First-principles data

sapphire (aluminium oxide), defect pair of a substitutional Zn impurity at the Al site and a Cu interstitial defect, charge +1, spin 1/2, about C1 symmetry, nucleus: O with 3 Al at 1.86 to 2.07 Å, 1 Cu at 1.95 Å and 1 Zn at 2.13 Å, 1.95 Å from the atom with the most spin / DD-PBE0 on HSE06 geometries / isotropic ¹⁷O HFCC: -35.4 MHz / anisotropic ¹⁷O hyperfine coupling constant b (A∥ = a + 2b): -14.0 MHz / N↑ − N↓ in the atom's Voronoi cell: 0.071 electrons